DFT results

CaCl2, sheet, +2.4% biaxial strain in its plane | r²SCAN | mean nearest-neighbour (NN) spacing 2.777 Å | separation of the outermost nuclei along the surface normal 2.715 Å | smallest first-neighbour distance of calcium 2.777 Å | maximum first-shell Ca–neighbour separation r$_{max}$ 2.777 Å
V3NbC3Si (Immm) | GGA-PBEsol | average DOS within approximately ±0.2 eV of the Fermi level 0.692 states/eV per atom
sodium lithium selenide NaLiSe$_2$ (P3m1) | GGA-PBEsol (remark: doubtful: the gap is so narrow that the bands may be inverted) | m$_h$* (harmonic average over directions) 0.919 m0
trigonal barium disilicide (P$\bar{3}$m1), -4.5% biaxial strain in the (0001) plane | GGA-PBEsol | average DOS within approximately ±0.2 eV of the Fermi level 0.290 states/eV per atom | mean Fermi speed 5.575 10⁵ m/s